DFT results

Calculations on PuTiO5 (C2/m) with r2SCAN yield a ΔHf of -2.9 eV/atom.
Calculations on ordered Ni2Ge0.5Si0.5 (Pnma) with r2SCAN yield a ΔHf of -0.4 eV/atom.
With r2SCAN, we obtain for SrYMgIn (F-43m) a ΔHf of -0.3 eV/atom.
With r2SCAN, we obtain for TiTaMoAl (P4mm) a ΔHf of -0.3 eV/atom.
With r2SCAN, we obtain for BaPd2BiAs (P21/m) a ΔHf of -0.8 eV/atom.
Calculations on C6H6MnN4S2 (P21/c) with r2SCAN+rVV10 yield a ΔHf of -0.1 eV/atom.
With r2SCAN, we obtain for ZrMo4 (I4/m) a ΔHf of 0.0 eV/atom.
Calculations on Ti4Co2Ge5 (Ibam) with r2SCAN yield a ΔHf of -0.5 eV/atom.